crystal; space group; theory; field gradient Vzz (Ba) [×10²¹ V/m²]; field gradient's asymmetry (Ba); quadrupole coupling size (Ba) [MHz]; highest NQR line (Ba) [MHz]
BaAl3; Pmma; DFT-r2SCAN; 2.59; 0.41; 14.8; 7.60